## Mo(NtBu)2(NMe2)2 adsorbed on bare Cu2O(111), coverage 0.81 per nm², intact
rev-vdW-DF2//r2SCAN+rVV10 results
remark: not checked against measurements
adsorption energy (negative if bound): -2.91 eV

## fluorinated α-Al2O3(0001) (15.3 bridging F/nm²) with adsorbed HfCl4, coverage 0.73 per nm², intact
ωB97M-V//r2SCAN+rVV10 results
remark: not checked against measurements
adsorption energy (negative if bound): -0.39 eV

## SiH4 adsorbed on θ-TaN(0001) whose next N layer is fully replaced by NH, coverage 1.12 per nm², intact
r2SCAN+rVV10 results
remark: not checked against measurements; an idealized termination
adsorption energy (negative if bound): -0.22 eV

## CHF3/Si(100)-(2×1)-F (one F bonded to each dimer atom), coverage 0.85 per nm², intact
ωB97M-V//r2SCAN+rVV10 results
remark: not checked against measurements
adsorption energy (negative if bound): -0.33 eV

## clean NiAl(110) with adsorbed Mo(CO)6, coverage 1.08 per nm², intact
vdW-DF2 results
remark: the same calculation in r2SCAN+rVV10 missed its lab check; at best metastable, as a reacted form is lower in r2SCAN+rVV10
adsorption energy (negative if bound): 0.77 eV

## Cl2/Ge(100)-(2×1)-H (one H bonded to each dimer atom), coverage 0.78 per nm², intact
HSE06-D3//r2SCAN+rVV10 results
remark: not checked against measurements; at best metastable, as a reacted form is lower in r2SCAN+rVV10
adsorption energy (negative if bound): -0.30 eV

## 1,3-diisopropyltriazene adsorbed on α-cristobalite SiO2(101) with 4.9 single silanols per nm², coverage 0.61 per nm², intact
rev-vdW-DF2//r2SCAN+rVV10 results
remark: the same calculation in r2SCAN+rVV10 missed its lab check
adsorption energy (negative if bound): -0.99 eV

## AlCl3 adsorbed on fluorinated anatase TiO2(001), with 4.7 terminal F per nm², coverage 0.78 per nm², intact
rev-vdW-DF2//r2SCAN+rVV10 results
remark: not checked against measurements; the real surface's reconstruction is left out; counts from the monomer, though the vapour can be largely dimers
adsorption energy (negative if bound): -1.43 eV

## clean AlN(10-10) with adsorbed SiF4, coverage 1.08 per nm², intact
r2SCAN+rVV10 results
remark: not checked against measurements; at best metastable, as a reacted form is lower in r2SCAN+rVV10
adsorption energy (negative if bound): -0.76 eV

## Sn(NMe2)4 adsorbed on β-Si3N4(0001) with 6.0 F and 6.0 NH per nm², coverage 0.67 per nm², intact
rev-vdW-DF2//r2SCAN+rVV10 results
remark: not checked against measurements
adsorption energy (negative if bound): -0.57 eV

## HCOOH/m-ZrO2(-111) (clean surface), coverage 0.75 per nm², intact
r2SCAN+rVV10 results
remark: at best metastable, as a reacted form is lower in r2SCAN+rVV10
adsorption energy (negative if bound): -1.54 eV

## SiBr2 on the Si-terminated (110) surface of Mo3Si
RPBE//rev-vdW-DF2 results
remark: the same calculation in rev-vdW-DF2 missed its lab check; some starts fell apart, so it may be short-lived
adsorption energy (negative if bound): -1.73 eV
formation energy (against HBr(g), SiH4(g) and H2(g)): -1.87 eV

## Hf(NMe2)4 adsorbed on bare TiN(111), ending in Ti, coverage 0.68 per nm², intact
rev-vdW-DF2 results
remark: the same calculation in r2SCAN+rVV10 missed its lab check; at best metastable, as a reacted form is lower in r2SCAN+rVV10
adsorption energy (negative if bound): -3.16 eV

## H2O* on diamond(100)-2×1 with singly H-terminated dimer atoms, coverage 0.99 per nm², intact
rev-vdW-DF2//r2SCAN+rVV10 results
remark: not checked against measurements
adsorption energy (negative if bound): -0.11 eV

## Ru(chd)(CO)3 adsorbed on Ru(10-15), chd: 1,3-cyclohexadiene
RPBE//rev-vdW-DF2 results
remark: the same calculation in rev-vdW-DF2 missed its lab check; some starts fell apart, so it may be short-lived
adsorption energy (negative if bound): -1.35 eV
formation energy (against Ru(s), CH4(g), H2O(g) and H2(g)): 11.64 eV

## HfCl4/a-InGaZnO4 with 6.9 surface OH groups per nm², coverage 0.86 per nm², intact
rev-vdW-DF2//r2SCAN+rVV10 results
remark: not checked against measurements; one small patch, and a learned potential made the glass; the surface is metastable, as it has a lower form; a bond of the surface opens
adsorption energy (negative if bound): -2.57 eV